DFT results

## As2 K1 O6 Rb1 (C2/c, monoclinic)
r2SCAN shifted to the HSE06 gap results
long-wavelength index of refraction: 1.64
optical permittivity ε$_{opt}$: 2.69
n(589 nm): 1.66
optical birefringence (λ → ∞): 0.069
optical birefringence at 589 nm: 0.071
reciprocal dispersive power: 49

## SmBi2O4Br (P4/mmm)
r2SCAN shifted to the HSE06 gap results
long-wavelength index of refraction: 2.28
optical permittivity ε$_{opt}$: 5.19
n(589 nm): 2.38
optical birefringence (λ → ∞): 0.114
optical birefringence at 589 nm: 0.123
direct optical absorption onset E$_{onset}$ at 1 μm⁻¹: 3.08 eV

## H2 I1 K1 S1 (Pmma, orthorhombic)
r2SCAN+rVV10 shifted to the HSE06 gap results
long-wavelength index of refraction: 1.67
optical permittivity ε$_{opt}$: 2.78
n(589 nm): 1.70
optical birefringence (λ → ∞): 0.097
optical birefringence at 589 nm: 0.111
reciprocal dispersive power: 26

## C$_5$H$_6$N$_6$S$_4$ (P$\bar{1}$, triclinic)
r2SCAN+rVV10 shifted to the HSE06 gap results
long-wavelength index of refraction: 1.97
optical permittivity ε$_{opt}$: 3.88
n(589 nm): 2.04
optical birefringence (λ → ∞): 0.456
optical birefringence at 589 nm: 0.525
reciprocal dispersive power: 19

## Cl2 Mn2 O1 (Fddd, orthorhombic)
r2SCAN+U shifted to the HSE06 gap results
long-wavelength index of refraction: 1.92
optical permittivity ε$_{opt}$: 3.69
n(589 nm): 1.97
optical birefringence (λ → ∞): 0.020
optical birefringence at 589 nm: 0.019
reciprocal dispersive power: 29

## C$_{13}$H$_{13}$Cl$_2$NO (P2$_1$, monoclinic)
r2SCAN+rVV10 shifted to the HSE06 gap results
long-wavelength index of refraction: 1.75
optical permittivity ε$_{opt}$: 3.06
n(589 nm): 1.78
optical birefringence (λ → ∞): 0.090
optical birefringence at 589 nm: 0.103
reciprocal dispersive power: 28

## Fe1 Mn1 Si1 Ta1 (F$\bar{4}$3m, cubic)
r2SCAN shifted to the HSE06 gap results
long-wavelength index of refraction: 4.42
optical permittivity ε$_{opt}$: 19.5
n(589 nm): 5.48
direct optical absorption onset E$_{onset}$ at 1 μm⁻¹: 2.02 eV
calculated absorption onset energy minus bandgap: 0.74 eV
direct optical absorption onset E$_{onset}$ at 10 μm⁻¹: 2.29 eV

## Cr2F7 (Imma)
r2SCAN+U shifted to the HSE06 gap results
long-wavelength index of refraction: 1.60
optical permittivity ε$_{opt}$: 2.58
n(589 nm): 1.63
optical birefringence (λ → ∞): 0.163
optical birefringence at 589 nm: 0.184
reciprocal dispersive power: 27

## Ca2HfZrO6 (P21/c)
r2SCAN shifted to the HSE06 gap results
long-wavelength index of refraction: 1.97
optical permittivity ε$_{opt}$: 3.89
n(589 nm): 2.01
optical birefringence (λ → ∞): 0.016
optical birefringence at 589 nm: 0.017
reciprocal dispersive power: 41

## Al1 Na1 O8 Se2 (C2/m, monoclinic)
r2SCAN shifted to the HSE06 gap results
long-wavelength index of refraction: 1.69
optical permittivity ε$_{opt}$: 2.84
n(589 nm): 1.70
optical birefringence (λ → ∞): 0.045
optical birefringence at 589 nm: 0.047
reciprocal dispersive power: 55

## C$_{18}$H$_{22}$CoN$_4$O$_{16}$ (P$\bar{1}$, triclinic)
r2SCAN+rVV10 shifted to the HSE06 gap results
long-wavelength index of refraction: 1.66
optical permittivity ε$_{opt}$: 2.76
n(589 nm): 1.70
optical birefringence (λ → ∞): 0.346
optical birefringence at 589 nm: 0.385
direct optical absorption onset E$_{onset}$ at 1 μm⁻¹: 2.59 eV

## Ge1 Pb1 S4 Sr1 (P2$_1$/m, monoclinic)
r2SCAN+rVV10 shifted to the HSE06 gap results
long-wavelength index of refraction: 2.52
optical permittivity ε$_{opt}$: 6.35
n(589 nm): 2.69
optical birefringence (λ → ∞): 0.096
optical birefringence at 589 nm: 0.115
direct optical absorption onset E$_{onset}$ at 1 μm⁻¹: 3.10 eV